Simulation summary

compound  system  method  remark  activation energy of the defect's diffusivity (charge +1, 100 to 400 °C) [eV]  log10 of the diffusivity's Arrhenius prefactor in cm²/s (charge +1, 100 to 400 °C)
interstitial H in loosely packed, low-density amorphous InGaZnO4 (5.24 g/cm³)  structure 1, 168 atoms per cell  HSE06 (relaxed in HSE06) + transition-state theory with r2SCAN prefactors  a learned potential made the glass; the activation energy is too high, to judge by measurements  1.21  -1.3